First-principles data

According to r²SCAN, Si: silicon with 1 Cu, 1 Si and 2 H added, in charge state +1, structure 04d5fa has a relative energy (starting structure = 0) of -0.87 eV.